First-principles data

TiN/AlN/TiN stack in short circuit ((0001)-oriented wurtzite film, Ti-terminated (111) electrodes), 8 cation planes thick, rock-salt TiN strained to fit the film, abrupt single-domain model, with 1/3 N removed for each outermost cation at its top interface, polarized toward the top interface / PBEsol on r2SCAN+rVV10 geometries (remark: not checked against measurements; includes any change in the interface's reconstruction) / energy change from the stoichiometric interface (relative to N2 at 0 K, uncorrected) 3.68 eV per N removed